DFT results

With r2SCAN+rVV10, we obtain for Y₅Bi₃ (Pnma) a plasma frequency of 0.95 eV, a rms Fermi velocity of 1.60 ×10⁵ m/s, a resistivity times mean free path of 95.0 ×10⁻¹⁶ Ω m², a lowest plasma frequency of 0.72 eV, a highest plasma frequency of 1.11 eV and a resistivity times mean free path along best axis of 74.7 ×10⁻¹⁶ Ω m².
With r2SCAN meta-GGA, we obtain for Sc₂HfC₂ (R-3m) a plasma frequency of 3.35 eV, a rms Fermi velocity of 4.15 ×10⁵ m/s, a resistivity times mean free path of 18.5 ×10⁻¹⁶ Ω m², a lowest plasma frequency of 1.27 eV, a highest plasma frequency of 4.01 eV and a resistivity times mean free path along best axis of 13.0 ×10⁻¹⁶ Ω m².
With r2SCAN+rVV10, we obtain for Bi2InSe4 (R-3m) a plasma frequency of 2.84 eV, a rms Fermi velocity of 3.09 ×10⁵ m/s, a resistivity times mean free path of 20.4 ×10⁻¹⁶ Ω m², a lowest plasma frequency of 2.83 eV, a highest plasma frequency of 2.85 eV and a resistivity times mean free path along best axis of 19.4 ×10⁻¹⁶ Ω m².
Calculations on TiPd8Sb2 (C2/m) with r2SCAN meta-GGA yield a plasma frequency of 3.22 eV, a rms Fermi velocity of 4.34 ×10⁵ m/s, a resistivity times mean free path of 22.4 ×10⁻¹⁶ Ω m², a lowest plasma frequency of 2.51 eV, a highest plasma frequency of 3.54 eV and a resistivity times mean free path along best axis of 18.3 ×10⁻¹⁶ Ω m².